Simulation summary

Q: What does CCSD(T)//ωB97X-D3(BJ) give for the gas-phase dissociative electron attachment e⁻ + HNsBu2 → CH3CHNHCH(CH3)CH2CH3 + C2H5⁻ (parent molecule: di-sec-butylamine) (remark: not checked against measurements)?
A: The thermochemical threshold energy at 0 K is 3.62 eV.